{"compound": "CuCoLaSi₂", "space_group": "P4/nmm", "method": "r2SCAN meta-GGA", "D_calc [g cm⁻³]": 6.427, "average nearest-neighbor distance [angstrom]": 2.520, "lattice parameter a [angstrom]": 4.121, "lattice parameter c [angstrom]": 9.664, "average distance from Co to its 5 nearest neighbors [angstrom]": 2.349}
{"compound": "Co₂Mn₂SiGe", "space_group": "P-3m1", "system": "2/2 superlattice", "method": "r2SCAN meta-GGA", "remark": "doubtful", "V/N [Å³ per atom]": 12.3}